Calculated properties

RPBE run on AlGeMo (space group F222, orthorhombic), slab: large finished: DFT (RPBE) adsorption energy for Cl* = -1.37 eV, RPBE Ead(OH) = -1.05 eV, DFT-RPBE adsorption energy of atomic chlorine minus that of OH = -0.32 eV
RPBE run on purple plague (AuAl2), (111)-oriented surface finished: DFT (RPBE) adsorption energy for Cl* = -1.49 eV
RPBE run on (0001)-oriented Be7NiZn4 surface (space group R-3m, rhombohedral) finished: DFT (RPBE) adsorption energy for Cl* = -1.71 eV, RPBE Ead(OH) = -1.82 eV, DFT-RPBE adsorption energy of atomic chlorine minus that of OH = 0.11 eV
RPBE run on (100)-oriented CuNi2O4 surface (space group Fd-3m, cubic) finished: DFT (RPBE) adsorption energy for Cl* = -0.19 eV
RPBE run on (0001)-oriented Be3Cu13Ge2 surface (space group P-6m2, hexagonal) finished: DFT (RPBE) adsorption energy for Cl* = -0.98 eV, RPBE Ead(OH) = -1.43 eV, DFT-RPBE adsorption energy of atomic chlorine minus that of OH = 0.45 eV
RPBE run on (0001)-oriented B5Mg2V surface (space group R-3m, rhombohedral), slab: large finished: DFT (RPBE) adsorption energy for Cl* = -1.62 eV, RPBE Ead(OH) = -1.63 eV, DFT-RPBE adsorption energy of atomic chlorine minus that of OH = 0.02 eV
RPBE run on (112)-oriented Al2GeTi surface (space group I-4m2, tetragonal), slab: large (remark: relaxed again to a volume 9% larger than its try's) finished: DFT (RPBE) adsorption energy for Cl* = -1.56 eV, RPBE Ead(OH) = -1.25 eV, DFT-RPBE adsorption energy of atomic chlorine minus that of OH = -0.31 eV